First-principles data

hcp Tc (space group P63/mmc), (10-10) surface, 7.1 Å film
functional: r2SCAN
density of states within about 0.2 eV of the Fermi level: 1.065 states/eV per atom

CoNi2Si6 (space group Immm), (001) surface, 11.3 Å film
functional: PBEsol
surface energy: 1.58 J/m2

monoclinic In4AlP3Sb2 (space group Cm), (010)-oriented surface, film thickness 8.5 Å
functional: PBEsol
ionization potential: 5.03 eV

tetragonal CaCdBiF (space group P4/nmm), Te atom occupying a Bi lattice site (Te_Bi), site fraction 1/8
functional: r2SCAN
substitution energy: -0.29 eV

TiPN3 (space group Amm2), Fe substituting for Ti, 1 in 6
functional: r2SCAN
calculated widest gap near the Fermi level: 0.439 eV
calculated gap between filled and empty levels: 0.439 eV

InGa2Al2Sb5 (space group R3m), (11-20) surface, 6.6 Å film
functional: LDA
remark: doubtful: it includes the strain energy of another functional's geometry
surface energy: 0.65 J/m2

rhombohedral ordered AlP0.5As0.5 (space group R3m), (11-20)-oriented surface, film thickness 7.9 Å
functional: r2SCAN
calculated band gap: 1.63 eV

thortveitite-type scandium disilicate, (110)-oriented surface, film thickness 10.3 Å
functional: PBEsol
ionization potential: 7.11 eV

alpha-cristobalite silica (space group P43212), (100)-oriented surface, film thickness 5.0 Å
functional: BKS (force field)
surface energy: 1.91 J/m2
experimental value: SiO2 (phase not stated): mean surface energy = 0.287 J/m² (surface free energy in vacuo)

TiPtSe3Te, I atom occupying a Te lattice site (I_Te) in a sheet, site fraction 1/6
functional: PBE
density of states within about 0.4 eV of the Fermi level: 0.215 states/eV per atom

rhombohedral BiSbBr6 (space group R3)
functional: LDA
calculated widest gap near the Fermi level: 2.304 eV
calculated gap between filled and empty levels: 2.304 eV

tetragonal HfTiCu2Ge2 (space group I4mm)
functional: PET-OMat-S (machine-learned potential)
remark: without LO-TO splitting
highest zone-center phonon: 256 cm-1